First-principles data

1. USb2S6 (C2/m): r2SCAN+rVV10 hole mass (along b) 2.4 m_e, hole mass (at 21° from the normal to the ab plane) 9.8 m_e, hole mass (along [10−1]) 42 m_e
2. CaCu5-type NdIr₅: r2SCAN meta-GGA elastic constant (C11) 345 GPa, elastic constant (C12) 187 GPa, elastic constant (C13) 170 GPa, elastic constant (C33) 506 GPa, elastic constant (C44) 101 GPa
3. BaB2S4 (Cc): GW (G0W0@r2SCAN) calculated band gap 4.39 eV
4. ethanol (C₂H₆O) (Pc): r2SCAN+rVV10 electron density of states mass 4.5 m_e, effective density of conduction states at 300 K 2.4e+20 per cm³, distance to the next conduction band 0.22 eV, hole mass 7.5 m_e, hole density of states mass 9.1 m_e, effective density of valence states at 300 K 6.9e+20 per cm³
5. AgMg₅Se₆ (C2/m): r2SCAN meta-GGA mean Bader charge (Ag) 0.47 e, mean Bader charge (Mg) 1.68 e, mean Bader charge (Se) -1.48 e
6. Ta₂VPtN (P4/mmm): r2SCAN meta-GGA field gradient Vzz (Ta) -28.7 ×10²¹ V/m², field gradient's asymmetry (Ta) 0.65, quadrupole coupling size (Ta) 2199 MHz, highest NQR line (Ta) 450 MHz, field gradient Vzz (V) -5.66 ×10²¹ V/m², field gradient's asymmetry (V) 0.00
7. K₃Hg₁₁ (Immm): r2SCAN meta-GGA states at the Fermi level 0.32 per eV per atom
8. ZrPd₇Sb₂ (I4/mmm): r2SCAN meta-GGA unscreened plasma energy of free electrons 3.03 eV, least unscreened plasma energy over polarisations 2.84 eV, plasmonic quality −ε1/ε2 at 633 nm 0.10, sunlight absorbed by an opaque piece 41 %, daylight through a 10 nm film 15 %, width of hyperbolic range 0.00 eV
9. Y2NiRh3 (R-3m): r2SCAN meta-GGA plasma frequency 3.42 eV, rms Fermi velocity 3.44 ×10⁵ m/s, resistivity times mean free path 15.7 ×10⁻¹⁶ Ω m², lowest plasma frequency 3.40 eV, highest plasma frequency 3.44 eV, resistivity times mean free path along best axis 15.3 ×10⁻¹⁶ Ω m²
10. SrPdWO₆ (P312): r2SCAN meta-GGA mean Bader basin volume (Sr) 17.7 Å³, mean Bader basin volume (Pd) 11.1 Å³, mean Bader basin volume (W) 8.7 Å³, mean Bader basin volume (O) 14.7 Å³
11. Zr₃CuC (Cmcm): r2SCAN meta-GGA mean Bader charge (Zr) 1.35 e, mean Bader charge (Cu) -1.78 e, mean Bader charge (C) -2.27 e
12. AlCl₂F (Immm): r2SCAN+rVV10 shifted to the HSE06 gap onset of direct absorption at 1 per μm 7.43 eV, calculated onset above band gap 0.54 eV, onset of direct absorption at 10 per μm 8.00 eV, direct absorption at 589 nm 0.00 per μm, efficiency of an ideal solar cell 0.5 μm thick by direct absorption 0.0 %
13. La₄Ni₃Sn₈ (Pmm2): r2SCAN meta-GGA shear modulus 39.0 GPa, Young's modulus 99.2 GPa, Poisson ratio 0.27, density 7.48 g/cm³, hydrostatic bulk modulus 72.5 GPa, universal anisotropy index 0.32
14. Na₂BiNpO₆ (P2₁/c): r2SCAN meta-GGA electrons per atom (filled shells, Np 5f) 3.5, band centre from the valence band top (filled shells, Np 5f) -2.70 eV, electrons per atom (filled shells, O 2p) 4.7, band centre from the valence band top (filled shells, O 2p) -2.77 eV
15. SrPt₄Ga₂Al (R-3m): r2SCAN meta-GGA states at the Fermi level 0.41 per eV per atom
16. RhCuAuIn (Pmmm): r2SCAN meta-GGA field gradient Vzz (In) 9.16 ×10²¹ V/m², field gradient's asymmetry (In) 0.17, quadrupole coupling size (In) 171 MHz, highest NQR line (In) 28.4 MHz